First-principles data

* InGaZnO4 in P2/m, no. 10, zinc-on-indium antisite (Zn_{In}), Ga and Zn ordered in rows, charge +1, spin 1, on the In site with 6 O at a mean 2.19 Å, about Cs symmetry, nucleus: O with 2 Zn at 2.04 to 2.05 Å and 2 In at 2.16 to 2.22 Å, 2.61 Å from the atom with the most spin, mean of 2 alike: DFT-HSE06 net p spin on the atom (in its PAW sphere) 0.275 electrons
* AlN, arsenic substituting for nitrogen (As_{N}), charge +1, spin 1/2, about C3v symmetry, nucleus: N with 4 Al at 1.85 to 1.90 Å, 3.1 Å from the atom with the most spin, mean of 3 alike: DFT-HSE06 net p spin on the atom (in its PAW sphere) 0.047 electrons
* alpha-quartz SiO2 in P3221, F on O's site next to F on O's site, charge -1, spin 1/2, about C1 symmetry, nucleus: O with 2 Si at 1.59 to 1.68 Å, 3.71 Å from the atom with the most spin: DFT-HSE06 (remark: this charge is never the stable one) net p spin on the atom (in its PAW sphere) 0.035 electrons
* GaN, gallium-on-nitrogen antisite (Ga_{N}), charge 0, spin 1, about C3v symmetry, nucleus: N with 4 Ga at 1.93 to 1.97 Å, 3.25 Å from the atom with the most spin, mean of 6 alike: DFT-HSE06 net p spin on the atom (in its PAW sphere) 0.046 electrons
* monoclinic HfO2 in P21/c, interstitial Ta, charge -2, spin 1/2, about C1 symmetry, nucleus: O with 4 Hf at 2.16 to 2.25 Å, 3.06 Å from the atom with the most spin: DFT-HSE06 (remark: this charge is never the stable one) net p spin on the atom (in its PAW sphere) 0.038 electrons
* tetragonal SrTiO3 in I4/mcm, no. 140, copper substituting for titanium (Cu_{Ti}), charge -1, spin 1, about C1 symmetry, nucleus: O with 1 Ti at 1.93 Å, 1 Cu at 1.97 Å and 4 Sr at 2.68 to 2.75 Å, 1.97 Å from the atom with the most spin, mean of 3 alike: DFT-HSE06 (remark: some of the distortion may be the host's own) net p spin on the atom (in its PAW sphere) 0.129 electrons
* ZnO, oxygen vacancy (V_{O}), charge +1, spin 1/2, about C3v symmetry, nucleus: O with 4 Zn at 1.94 to 1.99 Å, 1.94 Å from the atom with the most spin, mean of 3 alike: DFT-HSE06 (remark: this charge is never the stable one) net p spin on the atom (in its PAW sphere) 0.019 electrons
* α-Al2O3 in R-3c, interstitial N, charge +2, spin 1/2, about C1 symmetry, nucleus: O with 1 N at 1.33 Å and 3 Al at 1.90 to 2.13 Å, 1.33 Å from the atom with the most spin: DFT-HSE06 (remark: a lower, rearranged state exists) net p spin on the atom (in its PAW sphere) 0.073 electrons